Calculated properties

Within RPBE//rev-vdW-DF2, N$_{2}$O* → N$_{2}$* + O* on Ru(0001) at a MeCp precoverage of 1.9 nm⁻² (1.59 nm² cell) is found to have a transition-state energy relative to the adsorbed reactant of 0.13 eV, an E$_{a}$,rev (from separately adsorbed products) of 3.04 eV and a saddle-point energy with respect to the gaseous reactant of -0.09 eV. CH$_{3}$OH* → CH$_{3}$* + OH* over Rh(211) precovered with acetylacetonate at 1.7 nm⁻² (1.78 nm² cell, acac: acetylacetonate) was studied in optB88-vdW//rev-vdW-DF2 (remark: the same calculation in rev-vdW-DF2 missed its lab check on clean surfaces' barriers), where its transition-state energy relative to the adsorbed reactant equals 1.64 eV, its E$_{a}$,rev (from separately adsorbed products) equals 2.21 eV and its saddle-point energy with respect to the gaseous reactant equals 0.52 eV. Within r2SCAN+rVV10//rev-vdW-DF2, MoCl$_{4}$(ads) → MoCl$_{3}$(ads) + Cl(ads) on Mo(321) at a CH$_{3}$ precoverage of 7.2 nm⁻² (1.11 nm² cell) (remark: the same calculation in rev-vdW-DF2 missed its lab check on clean surfaces' barriers; the layer rearranges into a higher form than its reference, and a lower one may exist; an adsorbed state may be short-lived; the saddle has no imaginary mode on a rigid slab; the search may have missed a lower arrangement of the layer) is found to have a transition-state energy relative to the adsorbed reactant of 0.31 eV. Within rev-vdW-DF2, the F-transfer step from adsorbed CCF$_{2}$ to the Ir(100) surface, CCF$_{2}$* → CCF* + F* (remark: this method missed its lab check) is found to have a transition-state energy relative to the adsorbed reactant of 0.69 eV.